Computed values

inward diffusion of F at the Ru/Si-terminated CsCl-type RuSi(110) surface, the most weakly bound atom of an adsorbed layer of 9.6 F atoms/nm² (7 per cell), with the others left on the surface, from its most stable site on the surface to that up to 2.15 Å deep / rev-vdW-DF2 + harmonic transition-state theory (remark: not checked against measurements; metastable, as a structure with another adatom moved lies lower; the saddle leads to a state with a displaced host atom) / log10 of the rate constant in s⁻¹ (200 °C) -28.6 / log10 of the rate constant in s⁻¹ (300 °C) -21.4 / log10 of the rate constant in s⁻¹ (400 °C) -16.3
interstitial Ir in amorphous MgSiO₃, averaged over the lowest-energy site in each cell / PBEsol on r²SCAN geometries (remark: not checked against measurements; a learned potential made the glass) / transition level above valence band (+3/+2) 1.20 eV / transition level above valence band (+2/0) 1.41 eV / transition level above valence band (0/-1) 2.24 eV
Pca2₁ Hf₀.₂₅Zr₀.₇₅O₂ with 3.12% Sr on cation sites, compensated by vacancies on 1.56% of O sites, stress-free, one Zr₂₄Hf₇SrO₆₃ SQS, most favourable unconstrained ferroelectric reversal path identified in a cell of 32 f.u. / GGA-PBEsol (remark: not checked against measurements) / switching barrier 32.2 meV per formula unit
Ru2Al3 [I4/mmm], free-standing 0.87 nm thick (110) film, 4 atomic layers, 300 K, current along [1-10], by projection on atomic spheres / r²SCAN / share of the ballistic conductance (layer 1 from the top, Al/Ru) 35.1 % / share of the ballistic conductance (layer 2 from the top, Al/Ru) 14.9 %